BaAlGeH in P3m1, +1.6% uniaxial strain along [0001], other dimensions held by PBE -> energy relative to the unstrained cell 0.947 meV/atom, uniaxial stress, positive in tension 0.963 GPa